formula, space group, system, theory, remark, result
MnFePd6, Fm-3m, "+3% biaxial strain in the (001) plane, other dimensions held", CHGNet 0.3.0 (machine-learned potential), -, strain energy E_s 24.75 meV/atom; average in-plane stress (tensile positive) 8.118 GPa
SnOS, P213, "+3% uniaxial strain along [110], other dimensions held", DFT-PBE, -, strain energy E_s 4.404 meV/atom; applied uniaxial stress (σ > 0 for tension) 2.642 GPa
hexagonal HCdOCl, P63mc, -1.2% strain applied along the [11-20] axis, PET-OMat-S (machine-learned potential), -, strain energy E_s 0.427 meV/atom; applied uniaxial stress (σ > 0 for tension) -0.716 GPa
rhombohedral GeSi4, R3m, -1% strain applied along the [0001] axis, GFN1-xTB (tight binding), -, strain energy E_s 0.953 meV/atom; applied uniaxial stress (σ > 0 for tension) -1.350 GPa
trigonal ZnCdS2, P3m1, under biaxial strain of -0.5% in the (0001) plane, PET-OMat-S (machine-learned potential), -, strain energy E_s 0.378 meV/atom; average in-plane stress (tensile positive) -0.528 GPa
thortveitite (Sc2Si2O7), C2/m, "+2% biaxial strain in the (001) plane, other dimensions held", rigid-ion Morse (force field), -, strain energy E_s 10.25 meV/atom; average in-plane stress (tensile positive) 6.668 GPa
Ge2S2TeSe, -, "two-dimensional (2D) nanosheet, isotropic in-plane strain of -1.6%", MACE-MPA-0 (machine-learned potential), -, "strain energy E_s 5.853 meV/atom; average in-plane stress σ_2D (+ tensile, − compressive) -1.654 N/m"
KRb3Ni2O4, Amm2, +2.4% biaxial strain in the (001) plane, DFT-r2SCAN, doubtful: it includes the strain energy of another functional's geometry, strain energy E_s 10.11 meV/atom
cubic SnCu4Mg, F-43m, -0.75% strain applied along the [110] axis, DFT-PBE, -, strain energy E_s 0.402 meV/atom; applied uniaxial stress (σ > 0 for tension) -1.010 GPa
cubic lead metasilicate, Pm-3m, under biaxial strain of +0.8% in the (111) plane, PET-OMat-S (machine-learned potential), -, strain energy E_s 2.033 meV/atom; average in-plane stress (tensile positive) 3.876 GPa
orthorhombic silica, Ima2, under biaxial strain of +0.5% in the (001) plane, DFT-PBEsol, -, strain energy E_s 0.202 meV/atom; average in-plane stress (tensile positive) 0.612 GPa
rhombohedral CoRuMo2Ta4, R-3m, under biaxial strain of -1% in the (0001) plane, MACE-MPA-0 (machine-learned potential), -, strain energy E_s 4.277 meV/atom; average in-plane stress (tensile positive) -4.329 GPa
marcasite-type osmium diphosphide, Pnnm, +1% strain applied along the [100] axis, DFT (LDA), -, strain energy E_s 1.594 meV/atom; applied uniaxial stress (σ > 0 for tension) 3.576 GPa
monoclinic GeSi2N4, Cc, under biaxial strain of +1% in the (010) plane, DFT-PBE, -, strain energy E_s 2.830 meV/atom; average in-plane stress (tensile positive) 4.751 GPa
monoclinic BiSn2Sb3Te8, Cm, under biaxial strain of +1.5% in the (100) plane, rev-vdW-DF2, -, strain energy E_s 2.855 meV/atom; average in-plane stress (tensile positive) 0.914 GPa
monoclinic ZrHfCo4Si4, C2/m, under biaxial strain of +1.5% in the (100) plane, PET-OMAD-S (machine-learned potential), -, strain energy E_s 5.933 meV/atom; average in-plane stress (tensile positive) 4.705 GPa
cubic Mg3CTe, Pm-3m, under biaxial strain of -0.8% in the (001) plane, DFT-PBEsol, -, strain energy E_s 1.078 meV/atom; average in-plane stress (tensile positive) -1.216 GPa
Y2GeSiO7, C2/m, -2% uniaxial strain along [100], PET-OMAD-S (machine-learned potential), -, strain energy E_s 1.768 meV/atom; applied uniaxial stress (σ > 0 for tension) -2.074 GPa
cubic BaTiO3, Pm-3m, -1.5% biaxial strain in the (110) plane, DFT-PBEsol, -, strain energy E_s 7.361 meV/atom; average in-plane stress (tensile positive) -6.095 GPa
monoclinic Al2ScN3, Cm, -1.2% strain applied along the [100] axis, DFT-PBE, -, strain energy E_s 1.062 meV/atom; applied uniaxial stress (σ > 0 for tension) -2.295 GPa
monoclinic PdPt3Ge2Si2, Pm, +1.6% strain applied along the [100] axis, PET-OMAD-S (machine-learned potential), -, strain energy E_s 1.433 meV/atom; applied uniaxial stress (σ > 0 for tension) 1.849 GPa
glaserite NaK3S2O8, -, under biaxial strain of +1.2% in the (10-10) plane, PET-OMAD-S (machine-learned potential), -, strain energy E_s 0.856 meV/atom; average in-plane stress (tensile positive) 0.756 GPa
hcp Mg, P63/mmc, +1.5% uniaxial strain along [11-20], DFT (LDA), doubtful, strain energy E_s -0.390 meV/atom
orthorhombic nickel germanide, Pnma, -0.8% strain applied along the [100] axis, CHGNet 0.3.0 (machine-learned potential), -, strain energy E_s 0.159 meV/atom; applied uniaxial stress (σ > 0 for tension) -0.437 GPa